First-principles data

* orthorhombic Sr₂Ba₂IrRhO₈ (#38): SCAN (remark: doubtful: it includes the strain energy of another functional's geometry) energy of mixing from SrBaRhO4 and SrBaIrO4 in the I4mm structure -11.96 meV/atom
* Hf2Au (I4/mmm), (001) surface, 17.3 Å film: DFT (r2SCAN) (remark: doubtful: it includes the strain energy of another functional's geometry) surface energy 3.01 J/m²
* MgZnO2 (C2/m), (010) surface, 4.5 Å film: PET-OMAD-S (machine-learned potential) surface energy 2.01 J/m²
* tetragonal intermetallic Ti₂Cu (#139), Mo_Ti, on 1 of 18 sublattice sites: DFT (r2SCAN) substitution energy 0.92 eV
* rhombohedral HfSSe (#160), 2D sheet, 3 layers thick: PBE0@PBE (remark: doubtful) ionization energy 7.23 eV
* rhombohedral indium gallium aluminum phosphide (In₃GaAlP₅) (#160): PET-OMat-S (machine-learned potential) elastic constant C44 31.95 GPa, Poisson's ratio (Hill average) 0.267, Vickers hardness (empirical estimate) 5.437 GPa
* rock salt PbSe(001), 18.5 Å thick film: DFT (r2SCAN) mean distance to the nearest neighbour 2.897 Å, distance between the film's outermost nuclei 15.32 Å, shortest distance between two atoms 2.861 Å
* Zn4S2SeTe (Cm), (010) surface, 8.1 Å film: DFT-PBE mean distance to the nearest neighbour 2.365 Å, distance between the film's outermost nuclei 6.950 Å, shortest distance between two atoms 2.283 Å
* trigonal gallium aluminum phosphide (GaAlP₂) (#156), (112̄0) surface plane, 5.8 Å thick film: revPBE+D3(BJ) (remark: doubtful: it includes the strain energy of another functional's geometry) surface energy 1.16 J/m²
* monoclinic tin silicide (SnSi₅) (#11), V_Si⁰ (site 3 of 5), 24-atom simulation cell: mBJ calculated gap between filled and empty levels 0.000 eV
* rhombohedral scandium iron chloride (ScFeCl₆) (#146), 2D sheet, 2 layers thick: DFT-PBEsol ionization energy 7.34 eV
* Zn6Se3Te2S (P1): DFT-PBEsol density 5.964 g/cm³, mean distance to the nearest neighbour 2.458 Å, lattice constant a 4.007 Å, lattice constant b 7.001 Å, lattice constant c 9.098 Å, mean distance from Te to its 4 nearest neighbours 2.626 Å
* rhombohedral silver indium telluride (AgInTe₂) (#166), (112̄0) surface plane, 6.3 Å thick film: optB88-vdW (remark: doubtful: it includes the strain energy of another functional's geometry) surface energy 0.52 J/m²
* tetragonal scandium indium nitride (ScInN₂) (#123), (110) surface plane, 4.6 Å thick film: DFT-PBE work function 3.86 eV
* orthorhombic titanium tantalum silicide (TiTaSi₄) (#38), V_Si⁰ (site 2 of 4), 30-atom supercell, referenced to the pure elements: PET-OMAD-S (machine-learned potential) formation energy 0.27 eV
* monoclinic Cd₂VAsO₇ (#8): DFT (LDA) lattice constant a 6.849 Å, lattice constant b 8.948 Å, lattice constant c 4.937 Å
* trigonal SiGe(112̄0) (#156), film thickness: 7.8 Å, termination: H: DFT-PBEsol ionization energy 4.55 eV
* orthorhombic titanium nickel sulfide (TiNiS₂) (#44): DFT-PBEsol volume 14.3 Å³ per atom
* monoclinic intermetallic TaW₅(100) (#10), 5.5 Å thick film: DFT (LDA) calculated band gap 0.00 eV
* trigonal scandium indium aluminum nitride (ScInAlN₃) (#156), Sc_Al⁰, -1.5% biaxial (0001) strain, 24-atom supercell, elemental reference states: DFT-PBE (remark: doubtful: it includes the strain energy of another functional's geometry) formation energy -0.89 eV
* beta-CsCl, Ba_Cs, on 1 of 16 sublattice sites: DFT (LDA) substitution energy 0.45 eV
* HfSn2S6, sheet: AM05 electron affinity 5.81 eV
* rhombohedral Si₃C (#166), P_C, on 1 of 8 sublattice sites: GFN1-xTB (tight binding) density of states within about 0.4 eV of the Fermi level 0.174 states/eV per atom
* WMo3S6Te2 (Pm): optB88-vdW formation energy -0.82 eV per atom